Relaxed structures from a DFT study of SiH3SiHSiH3 adsorbed on Ni/Si-terminated NiSi(010) (axes b < a < c)

They can include metastable forms and reference structures, such as a clean host or a free molecule. Learned potentials proposed many of the starting structures, and made any amorphous part.

A slab (H7Ni40Si43), relaxed in rev-vdW-DF2 with the first 32 atoms held:
90
Lattice="11.2008 0 0 -5.6004 10.3126 0 0 0 25" pbc="T T F"
Ni 1.742 0.04 6
Ni 7.342 0.04 6
Si -0.473 0.931 6
Si 5.128 0.931 6
Ni 1.058 2.618 6
Ni 6.659 2.618 6
Si 3.273 3.509 6
Si 8.873 3.509 6
Ni 1.742 5.196 6
Ni 7.343 5.196 6
Si -0.473 6.087 6
Si 5.128 6.087 6
Ni 1.058 7.774 6
Ni 6.659 7.774 6
Si -2.328 8.666 6
Si 3.273 8.666 6
Si 2.328 1.647 7.682
Si 7.928 1.647 7.682
Ni -1.058 2.538 7.682
Ni 4.542 2.538 7.682
Si 0.473 4.225 7.682
Si 6.073 4.225 7.682
Ni -1.742 5.117 7.682
Ni 3.858 5.117 7.682
Si -3.273 6.803 7.682
Si 2.328 6.803 7.682
Ni -1.058 7.695 7.682
Ni 4.542 7.695 7.682
Si 0.473 9.382 7.682
Si 6.073 9.382 7.682
Ni -1.742 10.273 7.682
Ni 3.858 10.273 7.682
Si 5.165 0.954 9.318
Si 3.264 3.506 9.325
Ni 1.765 5.212 9.324
Si -0.471 6.1 9.337
Ni 1.059 7.787 9.342
Si -2.373 8.625 9.339
Ni 1.729 0.035 9.359
Ni 7.355 0.088 9.398
Si -0.47 0.925 9.36
Ni 1.059 2.626 9.365
Ni 6.66 2.647 9.376
Si 8.844 3.505 9.353
Ni 7.337 5.198 9.363
Si 5.135 6.084 9.36
Ni 6.646 7.776 9.354
Si 3.282 8.714 9.36
Si 0.455 4.271 10.94
Ni -1.762 10.274 10.897
Si 2.301 1.64 11.046
Ni -1.069 2.55 10.98
Ni 4.494 2.523 11.022
Ni -1.748 5.095 10.994
Ni 3.865 5.103 11.012
Si 2.348 6.812 11.004
Ni -1.114 7.663 11.029
Ni 4.546 7.725 11.045
Si 0.441 9.335 10.985
Ni 9.48 0.01 11.085
Si 6.069 4.195 11.084
Si -3.327 6.749 11.101
Si 6.115 9.329 11.091
Si 7.95 1.786 11.186
Ni 7.304 0.06 12.502
Ni 1.717 5.272 12.516
Ni 1.032 7.785 12.55
Ni 1.788 0.081 12.595
Si 5.15 0.767 12.592
Ni 0.93 2.727 12.577
Si 3.093 3.519 12.579
Si 5.104 6.115 12.628
Si -2.299 8.722 12.647
Si 3.147 8.65 12.636
Si -0.351 0.877 12.684
Si -0.423 6.054 12.724
Ni 6.428 2.603 12.787
Ni 7.188 5.218 12.775
Ni 6.74 7.78 12.811
Si -1.186 3.781 13.02
H 3.653 3.347 14.135
Si 7.955 3.569 14.109
H 6.644 7.891 14.463
Si 5.159 2.84 14.622
Si 7.365 6.418 14.696
H -2.505 6.806 15.273
H 4.619 1.706 15.448
H 8.027 3.471 15.611
H 5.295 3.989 15.58
H 6.482 6.024 15.838

A slab (H7Ni40Si43), relaxed in rev-vdW-DF2 with the first 32 atoms held:
90
Lattice="11.2008 0 0 -5.6004 10.3126 0 0 0 25" pbc="T T F"
Ni 1.742 0.04 6
Ni 7.342 0.04 6
Si -0.473 0.931 6
Si 5.128 0.931 6
Ni 1.058 2.618 6
Ni 6.659 2.618 6
Si 3.273 3.509 6
Si 8.873 3.509 6
Ni 1.742 5.196 6
Ni 7.343 5.196 6
Si -0.473 6.087 6
Si 5.128 6.087 6
Ni 1.058 7.774 6
Ni 6.659 7.774 6
Si -2.328 8.666 6
Si 3.273 8.666 6
Si 2.328 1.647 7.682
Si 7.928 1.647 7.682
Ni -1.058 2.538 7.682
Ni 4.542 2.538 7.682
Si 0.473 4.225 7.682
Si 6.073 4.225 7.682
Ni -1.742 5.117 7.682
Ni 3.858 5.117 7.682
Si -3.273 6.803 7.682
Si 2.328 6.803 7.682
Ni -1.058 7.695 7.682
Ni 4.542 7.695 7.682
Si 0.473 9.382 7.682
Si 6.073 9.382 7.682
Ni -1.742 10.273 7.682
Ni 3.858 10.273 7.682
Si 5.133 0.949 9.345
Ni 1.054 2.626 9.335
Si 3.251 3.469 9.324
Ni 1.757 5.207 9.296
Si -0.465 6.093 9.341
Si 5.167 6.099 9.316
Ni 1.048 7.788 9.35
Ni 6.664 7.784 9.35
Ni 1.74 0.04 9.382
Ni 7.331 0.087 9.429
Si -0.466 0.935 9.355
Ni 6.659 2.642 9.374
Si 8.863 3.509 9.358
Ni 7.351 5.198 9.357
Si -2.347 8.644 9.372
Si 3.267 8.719 9.357
Ni 3.842 5.097 10.867
Ni -1.027 2.581 10.995
Si 0.55 4.256 10.983
Ni -1.699 5.093 11.005
Si 2.343 6.793 10.987
Ni 4.538 7.696 11.004
Si 0.411 9.323 11.025
Ni -1.767 10.291 11.019
Ni 9.481 0.027 11.063
Si 2.279 1.675 11.065
Ni 4.5 2.541 11.061
Si 6.057 4.231 11.063
Si -3.347 6.697 11.115
Ni -1.117 7.639 11.071
Si 6.068 9.331 11.067
Si 7.992 1.822 11.15
Ni 7.344 0.08 12.428
Ni 1.728 0.07 12.564
Si 5.218 0.896 12.578
Ni 1.823 5.266 12.576
Si 4.936 6.044 12.636
Ni 1.075 7.78 12.557
Si -2.456 8.656 12.581
Si 3.174 8.652 12.604
Si -0.365 0.902 12.676
Ni 0.974 2.728 12.663
Si 3.184 3.502 12.666
Si -0.357 6.038 12.725
Ni 6.545 2.689 12.763
Ni 7.078 5.232 12.807
Ni 6.615 7.734 12.77
Si -1.144 3.772 13.056
H 4.635 0.795 14.17
Si 7.977 3.716 14.156
H 6.472 7.913 14.421
Si 5.75 1.962 14.742
Si 7.225 6.467 14.707
H -2.68 6.912 15.32
H 6.446 0.987 15.637
H 4.763 2.738 15.564
H 8.034 3.557 15.657
H 6.33 6.035 15.829
